| formula | symmetry | system | theory | result |
|---|---|---|---|---|
| AsGeV6 | Pm-3 | - | r2SCAN | bulk elastic modulus 204 GPa |
| Ag2GeHgSTe3 | Cm | point defect Cu(i) | the study of a defect (r2SCAN+rVV10, against HSE06's band edges) | formation energy of the defect with the Fermi level at mid-gap, under growth conditions that favour it 0.90 eV; energy to form the interstitial from its elemental reservoir at a mid-gap Fermi level 0.53 eV |